Simulation summary

Formula	Case	Theory	Remark	In 3d5/2 BE shift from the substrate signal [eV]
amorphous InGaZnO4 with 6.9 OH per nm²	surface In atom (bonded to 4 O, and to I of the adsorbate; 0.7 Å below the adsorbate-free surface's top heavy atom) beside reacted SiH2I2 (split into SiH2 (on O), I (on Zn) and I (on In)), coverage 0.86 per nm²	HSE06 ΔSCF on r²SCAN+rVV10 geometries	its lab check passed, but had no case like this; one small patch, and a learned potential made the glass; the surface is metastable, as it has a lower form; other products may be lower	0.76